DFT results

Crystal  Case  Theory  Remark  Direction-averaged optical permittivity
La- and V-codoped o-HfO2 (Pca2₁), La at 3.12% and V at 3.12% of the cation sublattice  stress-free, Hf30LaVO64 SQS supercell, one configuration  DFT-LDA  not checked against measurements  5.34
Al- and P-codoped o-Hf0.5Zr0.5O2 (Pca2₁), Al at 3.12% and P at 3.12% of the cation sublattice  stress-free, Hf15Zr15AlPO64 SQS supercell, one configuration  hybrid DFT (HSE06)  not checked against measurements  4.42
m-Hf0.5Zr0.5O2 (space group P21/c) with substitutional Al at 6.25% and Ti at 3.12% of cation sites plus charge-compensating vacancies at 1.56% of O sites  stress-free, Zr15Hf14Al2TiO63 SQS supercell, one configuration  DFT (r2SCAN)  not checked against measurements  4.63
monoclinic (P21/c) Hf0.5Zr0.5O2 with Sr on 3.12% of the cation sites and Ta on 6.25% of the cation sites  stress-free, one quasi-random Zr15Hf14Ta2SrO64 cell  hybrid DFT (HSE06)  not checked against measurements  4.41
polar Pca2₁ phase of HfO2 with 12.5 cat.% La and compensating vacancies on 3.12% of O sites, the La filling adjacent cation planes perpendicular to b in turn  fully relaxed Hf28La4O62 supercell  DFT (PBEsol)  not checked against measurements  5.06
tetragonal (P42/nmc) HfO2 with Sr on 3.12% of the cation sites, compensating vacancies on 1.56% of the O sites and uncompensated vacancies on 3.12% of the O sites  stress-free, one quasi-random Hf31SrO61 cell  hybrid DFT (HSE06)  not checked against measurements; the tetragonal cell is distorted, and is tetragonal only on average  4.69
tetragonal (P42/nmc) Hf0.5Zr0.5O2 with Al on 6.25% of the cation sites and P on 6.25% of the cation sites  stress-free, one quasi-random Hf14Zr14Al2P2O64 cell  r2SCAN+rVV10  not checked against measurements; the tetragonal cell is distorted, and is tetragonal only on average  4.67
P42/nmc-phase Hf0.5Zr0.5O2 whose cation sites are 6.25% Tm and whose O sites are 1.56% vacant, the vacancies compensating the dopant  stress-free, Hf15Zr15Tm2O63 SQS supercell, one configuration  DFT (r2SCAN)  not checked against measurements  4.85
ZrO2 with the monoclinic P21/c structure and dual cation substitution by Ba (3.12%) and Mo (3.12%)  stress-free, Zr30BaMoO64 SQS supercell, one configuration  DFT (r2SCAN)  not checked against measurements  4.99
monoclinic (P21/c) ZrO2 with S on 1.56% of the anion sites  stress-free, Zr32O63S cell  DFT-LDA  not checked against measurements  5.46
La- and Mo-codoped o-ZrO2 (Pca2₁), La at 12.5% and Mo at 6.25% of the cation sublattice  stress-free, Zr26La4Mo2O64 SQS supercell, one configuration  DFT (r2SCAN)  not checked against measurements  5.08
polar orthorhombic (Pca21) HfO2 with La on 3.12% of the cation sites and H on 1.56% of the anion sites  stress-free, Hf31LaO63H SQS supercell, one configuration  DFT-LDA  not checked against measurements  5.17